ωB97X-D3(BJ) predicts that gaseous SeOF3⁻ (singlet, anion of: trifluorooxoselenium) has a net Hirshfeld charge on the Se atom of 0.44 e, a net Hirshfeld charge on the O atom of -0.45 e, a Hirshfeld q_min(F) of -0.38 e and a maximum Hirshfeld partial charge among the F atoms of -0.24 e.

ωB97X-D3(BJ) gives gaseous Se(SMe)2 (name: bis(methanethiolato)selenium) a net Hirshfeld charge on the Se atom of 0.04 e and a Hirshfeld charge on each methanethiolato ligand of -0.02 e.

ωB97X-D3(BJ) gives gaseous SeMe(NCO)⁺ (doublet, cation of: (isocyanato)(methyl)selenium) a net Hirshfeld charge on the Se atom of 0.61 e, a Hirshfeld fragment charge of the CH3 ligand of 0.23 e, a Hirshfeld charge on the isocyanato ligand of 0.16 e, a Hirshfeld spin population on the Se atom of 0.68, a sum of Hirshfeld atomic spin populations over the methyl ligand of 0.06 and a Hirshfeld spin population on the isocyanato ligand of 0.26.

ωB97X-D3(BJ) gives gaseous Se(iPr) (name: isopropylselenium) a net Hirshfeld charge on the Se atom of 0.00 e, a Hirshfeld charge of the iPr ligand of 0.01 e, a Hirshfeld spin population on the Se atom of 0.91 and a Hirshfeld spin population on the isopropyl ligand of 0.09.

ωB97X-D3(BJ) predicts that gaseous SeHCl (name: chlorohydridoselenium) has a net Hirshfeld charge on the Se atom of 0.05 e, a net Hirshfeld charge on the H atom of 0.05 e and a net Hirshfeld charge on the Cl atom of -0.11 e.

ωB97X-D3(BJ) gives gaseous Se(SiMe3) (name: (trimethylsilyl)selenium) a net Hirshfeld charge on the Se atom of -0.12 e, a Hirshfeld charge on the trimethylsilyl ligand of 0.11 e, a Hirshfeld spin population on the Se atom of 0.91 and a Hirshfeld spin population on the trimethylsilyl ligand of 0.09.

ωB97X-D3(BJ) gives gaseous Se(CF3)2 (name: bis(trifluoromethyl)selenium) a net Hirshfeld charge on the Se atom of 0.07 e and a Hirshfeld charge on each trifluoromethyl ligand of -0.03 e.

ωB97X-D3(BJ) predicts that gaseous SeO2Br2 (name: dibromodioxoselenium) has a net Hirshfeld charge on the Se atom of 0.59 e, a per-atom O Hirshfeld charge of -0.31 e and a per-atom Br Hirshfeld charge of 0.02 e.